First-principles data

crystal, symmetry, theory, electronic density of states near the Fermi level (within about 0.4 eV) [states/eV per atom]
MgCo6Ge6, P6/mmm, DFT-r2SCAN, 0.442